Calculated properties

Calculations on Sc2In2P3F3 [C2] with PBEsol0 yield a computed energy band gap of 1.77 eV.
With HSE06+D3, we obtain for Bi3SbSe2Te4 [Pm, monoclinic] a computed energy band gap of 0.57 eV.
Calculations on AlGa [Cmcm] with HSE06 (remark: doubtful: it relaxed to a cell whose proportions differ from the given one's by over 8%) yield a computed energy band gap of 0.00 eV.
With r2SCAN, we obtain for Co4Ru5 [I4/mmm, tetragonal] a computed energy band gap of 0.00 eV.
With evGW0@PBEsol, we obtain for MgZn5S4Se2 [P3m1, trigonal] (at 4 GPa) a computed energy band gap of 3.13 eV.
With HSE06, we obtain for hexagonal SrNiO3 [P63/mmc] (+1.5% uniaxial strain along [1-100]) a computed energy band gap of 3.14 eV.
With AM05, we obtain for Pb3CdSnS5 [R3m, rhombohedral] a computed energy band gap of 0.38 eV.
Calculations on ZnO [P3m1, trigonal] (-1.2% uniaxial strain along [11-20]) with LDA (VWN) yield a computed energy band gap of 0.65 eV. As measured, unstrained ZnO (P63mc) has a band gap of 3.2 eV (300 K).
Calculations on Ni2AuIn2 [P3m1, trigonal] (at 8 GPa) with HSE06 yield a computed energy band gap of 0.00 eV.
Calculations on a sheet of C3NH5Br with HSE06 yield a computed energy band gap of 5.19 eV.
With HSE06+D3(BJ), we obtain for PtNb2Te6 [C2/m, monoclinic] a computed energy band gap of 0.00 eV.
With rev-vdW-DF2, we obtain for GaAlS3 [Cmc21] a computed energy band gap of 2.38 eV.
Calculations on In3Se4 [R-3m] with HSE12s yield a computed energy band gap of 0.00 eV. Experimentally, In3Se4 (phase not stated) has an optical gap of 0.55 eV (approximate, self-doped n-type).
Calculations on BiScCl6 [R-3] with HSE06 yield a computed energy band gap of 4.08 eV.
With CAM-B3LYP, we obtain for Bi2SnGeSb2Te8 [Pm, monoclinic] a computed energy band gap of 2.71 eV.
Calculations on HfTiRhAu3 [P4mm, tetragonal] with r2SCAN-L yield a computed energy band gap of 0.00 eV.
With HSE06+D3(BJ), we obtain for W3NbS6Te2 [Imm2, orthorhombic] (on the lattice of W3VS6Te2) a computed energy band gap of 0.00 eV.
With r2SCAN, we obtain for NbW2CN2 [Amm2, orthorhombic] (-3% uniaxial strain along [100]) a computed energy band gap of 0.00 eV.
Calculations on AgHF2 [P63/mmc, hexagonal] with HSE06 yield a computed energy band gap of 3.73 eV.
With B3LYP, we obtain for zincblende AlP a computed energy band gap of 3.06 eV. When AlP (F-43m) is measured, the band gap is 2.45 eV (zincblende, 298 K, indirect).
With DD-r2SCANH, we obtain for CsGaSe2 [C2/c, monoclinic] a computed energy band gap of 4.38 eV.
Calculations on C6H9GaF3NO [P21/c, monoclinic] with HSE06+D3(BJ) yield a computed energy band gap of 4.83 eV.
Calculations on Ta3MoN2 [P3m1, trigonal] (+3% biaxial strain in the (0001) plane, other dimensions held) with HISS+SOC yield a computed energy band gap of 0.00 eV.
With LAK, we obtain for PtCo3Ge2 [P-6m2, hexagonal] a computed energy band gap of 0.00 eV.